{"formula": "Co₂PtPd", "sg": "Pmmm, no. 47", "case": "(001)-plane biaxial strain: +0.75%", "xc": "EAM (force field)", "volume [Å³/atom]": 13.1}
{"formula": "SiGe5N8", "sg": "Pm", "xc": "LDA", "calculated band gap [eV]": 2.67}
{"formula": "In₅PAs₄", "sg": "I-4, no. 82", "xc": "PBEsol", "remark": "doubtful", "elastic constant C44 [GPa]": 32.33, "Poisson's ratio (Hill average)": 0.315, "Vickers hardness (empirical estimate) [GPa]": 3.690, "longitudinal speed of sound in a polycrystal [km/s]": 4.075, "transverse speed of sound in a polycrystal [km/s]": 2.119, "elastic Debye temperature [K]": 233.6}
{"formula": "Sr₂HfSnO₆", "sg": "P4/m, no. 83", "xc": "PBE", "elastic Debye temperature [K]": 502.8}
{"formula": "MgSi₂", "sg": "R-3m, no. 166", "case": "uniaxial strain ε = +0.8% along [0001]", "xc": "PBE", "density of states within about 0.2 eV of the Fermi level [states/eV per atom]": 0.267, "mean Fermi velocity [10⁵ m/s]": 7.960}
{"formula": "Na₃LiFe₄Se₈", "sg": "P1, no. 1", "xc": "PBEsol", "net moment [μB/atom]": 0.00}
{"formula": "Zn₂SeTe", "sg": "Pmn2₁, no. 31", "xc": "PBEsol+D3", "mean electron mass [m_e]": 0.09}
{"formula": "ScGaO₃", "sg": "R3c, no. 161", "xc": "PBE", "calculated smallest direct gap [eV]": 3.545}